At the r²SCAN, of the electrons alone level, LiZnSi<sub>2</sub>P (space group R3m) shows a refractive index (RI) of 3.498 and a refractive index anisotropy (Δn) of 0.150.

According to r²SCAN, GaAlN2 (space group P3m1) has a ΔH<sub>f</sub> of -1.1 eV atom⁻¹.

At the r²SCAN level, TlInCl<sub>2</sub> (space group C2/m) shows a smallest principal value of the conduction-band effective mass tensor of 0.26 m_e, a maximum directional electron effective mass of 0.38 m_e, a m*<sub>DOS</sub>,e of 0.66 m_e, an energy separation to the next conduction band at the CBM of 1.16 eV, a minimum CB to CB+1 separation ΔE<sub>min</sub> around the CBM of 0.87 eV and a smallest principal effective mass of holes of 0.26 m_e.

At the r²SCAN+rVV10 level, NaBe4P3 (space group R-3m) shows a net magnetic moment μ of 0.0 μB/atom.

According to G0W0 from r²SCAN (with r²SCAN's spin-orbit coupling added), KLiCdSe<sub>2</sub> (space group P3m1) has a calculated E<sub>g</sub>^dir (G0W0+SOC) of 2.65 eV and a calculated ΔE<sub>g</sub> (direct minus fundamental, SOC-corrected G0W0) of 0.00 eV.

According to r²SCAN, Li<sub>7</sub>Cu<sub>2</sub>Nb<sub>3</sub>S<sub>12</sub> (space group P-42m) has a V/N of 26 Å³ per atom.

According to r²SCAN, potassium fluoride (space group Cmcm) has a net magnetic moment μ of 0.0 μB/atom.

According to r²SCAN+rVV10, rhombohedral BiI3 (space group R-3) has a m*<sub>DOS</sub>,e of 1.72 m_e, a smallest principal value of the conduction-band effective mass tensor of 0.62 m_e, a maximum directional electron effective mass of 2.60 m_e, an energy separation to the next conduction band at the CBM of 0.29 eV, a hole density-of-states effective mass of 6.45 m_e and a smallest principal effective mass of holes of 1.84 m_e.